Computed values

## pyrite-type OsS2(100) surface, S-terminated, with Os beneath
r2SCAN results
surface energy: 1.50 J/m²

## Sn2OF2(100) surface (C2/m), Sn-terminated, with 2 F beneath
r2SCAN+rVV10 results
surface energy: 0.27 J/m²